crystal; symmetry; functional; result
CaCu2GeS4; I-42m; DFT (r2SCAN); "electron effective mass for density of states calculations 0.84 mₑ; conduction band effective density of states N_c at 300 K 1.9e+19 per cm³; CB1–CB2 separation 0.54 eV; effective mass of a hole (m*_h) 1.0 mₑ; effective hole mass for density of states calculations 1.7 mₑ; effective density of states at the valence band edge at 300 K 5.4e+19 per cm³"
C3H4CdIN3S; P21/c, monoclinic; r²SCAN+rVV10; "electron effective mass for density of states calculations 4.7 mₑ; conduction band effective density of states N_c at 300 K 2.6e+20 per cm³; CB1–CB2 separation 0.00 eV; effective mass of a hole (m*_h) 3.6 mₑ; effective hole mass for density of states calculations 4.7 mₑ; effective density of states at the valence band edge at 300 K 2.5e+20 per cm³"
Ni3K2S4; Fddd, orthorhombic; DFT (r2SCAN); "electron effective mass for density of states calculations 4.2 mₑ; conduction band effective density of states N_c at 300 K 2.1e+20 per cm³; CB1–CB2 separation 0.12 eV; effective mass of a hole (m*_h) 2.4 mₑ; effective hole mass for density of states calculations 5.6 mₑ; effective density of states at the valence band edge at 300 K 3.4e+20 per cm³"
ScK3Br6; P21/c, monoclinic; r²SCAN+rVV10; "electron effective mass for density of states calculations 7.8 mₑ; conduction band effective density of states N_c at 300 K 5.4e+20 per cm³; CB1–CB2 separation 0.00 eV; effective mass of a hole (m*_h) 13 mₑ; effective hole mass for density of states calculations 15 mₑ; effective density of states at the valence band edge at 300 K 1.5e+21 per cm³"
ScAcO2Se; P4mm, tetragonal; DFT (r2SCAN); "electron effective mass for density of states calculations 1.5 mₑ; conduction band effective density of states N_c at 300 K 4.6e+19 per cm³; CB1–CB2 separation 0.76 eV; effective mass of a hole (m*_h) 1.1 mₑ; effective hole mass for density of states calculations 2.3 mₑ; effective density of states at the valence band edge at 300 K 8.8e+19 per cm³"
SnIn2CdBr6; P4mm, tetragonal; r²SCAN+rVV10; "electron effective mass for density of states calculations 0.70 mₑ; conduction band effective density of states N_c at 300 K 1.5e+19 per cm³; CB1–CB2 separation 1.36 eV; effective mass of a hole (m*_h) 0.37 mₑ; effective hole mass for density of states calculations 0.42 mₑ; effective density of states at the valence band edge at 300 K 6.7e+18 per cm³"
potassium ferrate(V); Pnma, orthorhombic; r²SCAN+U; "electron effective mass for density of states calculations 9.7 mₑ; conduction band effective density of states N_c at 300 K 7.6e+20 per cm³; CB1–CB2 separation within the CBM spin channel 0.00 eV; energy offset to the CBM of the other spin channel 1.22 eV; effective mass of a hole (m*_h) 2.9 mₑ; effective hole mass for density of states calculations 2.9 mₑ"
Os2BaRb2O7; I4/mmm, tetragonal; DFT (r2SCAN); "electron effective mass for density of states calculations 4.3 mₑ; conduction band effective density of states N_c at 300 K 2.2e+20 per cm³; CB1–CB2 separation within the CBM spin channel 0.00 eV; effective mass of a hole (m*_h) 4.2 mₑ; effective hole mass for density of states calculations 7.4 mₑ; effective density of states at the valence band edge at 300 K 5.1e+20 per cm³"
KLu(C2O4)2·4H2O; I41/a, tetragonal; r²SCAN+rVV10; "electron effective mass for density of states calculations 5.2 mₑ; conduction band effective density of states N_c at 300 K 3e+20 per cm³; CB1–CB2 separation 0.02 eV; effective mass of a hole (m*_h) 4.8 mₑ; effective hole mass for density of states calculations 15 mₑ; effective density of states at the valence band edge at 300 K 1.4e+21 per cm³"
Co4BaSb2O12; I4/m, tetragonal; r²SCAN+U; "electron effective mass for density of states calculations 6.0 mₑ; conduction band effective density of states N_c at 300 K 3.6e+20 per cm³; CB1–CB2 separation 0.00 eV; effective mass of a hole (m*_h) 13 mₑ; effective hole mass for density of states calculations 16 mₑ; effective density of states at the valence band edge at 300 K 1.6e+21 per cm³"
Pu2InKCl8; P2/m, monoclinic; r²SCAN+rVV10; "electron effective mass for density of states calculations 7.5 mₑ; conduction band effective density of states N_c at 300 K 5.1e+20 per cm³; CB1–CB2 separation within the CBM spin channel 0.00 eV; energy offset to the CBM of the other spin channel 1.63 eV; effective mass of a hole (m*_h) 3.3 mₑ; effective hole mass for density of states calculations 2.5 mₑ"
CrCe2Rb3S6; C2/m, monoclinic; r²SCAN+rVV10; "electron effective mass for density of states calculations 5.0 mₑ; conduction band effective density of states N_c at 300 K 2.8e+20 per cm³; CB1–CB2 separation within the CBM spin channel 0.00 eV; energy offset to the CBM of the other spin channel 0.52 eV; effective mass of a hole (m*_h) 48 mₑ; effective hole mass for density of states calculations 14 mₑ"
rubidium calcium bromide; Pnma, orthorhombic; r²SCAN+rVV10; "electron effective mass for density of states calculations 0.35 mₑ; conduction band effective density of states N_c at 300 K 5.2e+18 per cm³; CB1–CB2 separation 0.23 eV; effective mass of a hole (m*_h) 5.6 mₑ; effective hole mass for density of states calculations 12 mₑ; effective density of states at the valence band edge at 300 K 9.9e+20 per cm³"
NaCm(CO3)2; Pmc21, orthorhombic; DFT (r2SCAN); "electron effective mass for density of states calculations 26 mₑ; conduction band effective density of states N_c at 300 K 3.3e+21 per cm³; CB1–CB2 separation within the CBM spin channel 0.00 eV; effective mass of a hole (m*_h) 9.0 mₑ; effective hole mass for density of states calculations 12 mₑ; effective density of states at the valence band edge at 300 K 1.1e+21 per cm³"
YbRb2I4; I4/mmm, tetragonal; r²SCAN+rVV10; "electron effective mass for density of states calculations 1.2 mₑ; conduction band effective density of states N_c at 300 K 3.2e+19 per cm³; CB1–CB2 separation 0.03 eV; effective hole mass for density of states calculations 34 mₑ; effective density of states at the valence band edge at 300 K 4.9e+21 per cm³; energy separation between the two highest valence bands 0.00 eV"
CuAg3F6; R-3, rhombohedral; DFT (r2SCAN); "electron effective mass for density of states calculations 15 mₑ; conduction band effective density of states N_c at 300 K 1.5e+21 per cm³; CB1–CB2 separation within the CBM spin channel 0.00 eV; effective mass of a hole (m*_h) 44 mₑ; effective hole mass for density of states calculations 23 mₑ; effective density of states at the valence band edge at 300 K 2.7e+21 per cm³"
MgCaNa2F6; P21/c, monoclinic; DFT (r2SCAN); "electron effective mass for density of states calculations 0.57 mₑ; conduction band effective density of states N_c at 300 K 1.1e+19 per cm³; CB1–CB2 separation 2.08 eV; effective mass of a hole (m*_h) 11 mₑ; effective hole mass for density of states calculations 24 mₑ; effective density of states at the valence band edge at 300 K 3e+21 per cm³"
ScBe2RbCl8; R-3, rhombohedral; r²SCAN+rVV10; "electron effective mass for density of states calculations 14 mₑ; conduction band effective density of states N_c at 300 K 1.4e+21 per cm³; CB1–CB2 separation 0.00 eV; effective mass of a hole (m*_h) 5.9 mₑ; effective hole mass for density of states calculations 9.9 mₑ; effective density of states at the valence band edge at 300 K 7.8e+20 per cm³"
GaH2P3O10; P21/c, monoclinic; DFT (r2SCAN); "electron effective mass for density of states calculations 0.54 mₑ; conduction band effective density of states N_c at 300 K 1e+19 per cm³; CB1–CB2 separation 0.87 eV; effective mass of a hole (m*_h) 35 mₑ; effective hole mass for density of states calculations 20 mₑ; effective density of states at the valence band edge at 300 K 2.3e+21 per cm³"
ZnCe2BaS5; I4/mcm, tetragonal; DFT (r2SCAN); "electron effective mass for density of states calculations 0.60 mₑ; conduction band effective density of states N_c at 300 K 1.2e+19 per cm³; CB1–CB2 separation within the CBM spin channel 0.17 eV; energy offset to the CBM of the other spin channel 0.32 eV; effective mass of a hole (m*_h) 29 mₑ; effective hole mass for density of states calculations 8.0 mₑ"
C12H8Br2GeN2; C2/c, monoclinic; r²SCAN+rVV10; "electron effective mass for density of states calculations 6.2 mₑ; conduction band effective density of states N_c at 300 K 3.9e+20 per cm³; CB1–CB2 separation 0.00 eV; effective mass of a hole (m*_h) 6.2 mₑ; effective hole mass for density of states calculations 8.7 mₑ; effective density of states at the valence band edge at 300 K 6.5e+20 per cm³"
CrIn3O6; P21/c, monoclinic; r²SCAN+U; "electron effective mass for density of states calculations 0.27 mₑ; conduction band effective density of states N_c at 300 K 3.4e+18 per cm³; CB1–CB2 separation within the CBM spin channel 1.72 eV; effective mass of a hole (m*_h) 5.0 mₑ; effective hole mass for density of states calculations 4.7 mₑ; effective density of states at the valence band edge at 300 K 2.6e+20 per cm³"
Zn3Na2F8; C2/m, monoclinic; DFT (r2SCAN); "electron effective mass for density of states calculations 0.55 mₑ; conduction band effective density of states N_c at 300 K 1e+19 per cm³; CB1–CB2 separation 4.23 eV; effective mass of a hole (m*_h) 6.7 mₑ; effective hole mass for density of states calculations 6.9 mₑ; effective density of states at the valence band edge at 300 K 4.5e+20 per cm³"
ScMgNaCl6; P-31c, trigonal; r²SCAN+rVV10; "electron effective mass for density of states calculations 27 mₑ; conduction band effective density of states N_c at 300 K 3.6e+21 per cm³; CB1–CB2 separation 0.00 eV; effective mass of a hole (m*_h) 3.3 mₑ; effective hole mass for density of states calculations 9.0 mₑ; effective density of states at the valence band edge at 300 K 6.8e+20 per cm³"